DFT results

[r²SCAN] TlF₃ in #62: ν of the strongest IR band = 421 cm⁻¹, I_IR of the strongest band = 209 km/mol, infrared intensity sum = 1071 km/mol, wavenumber of the highest-lying longitudinal polar phonon = 516 cm⁻¹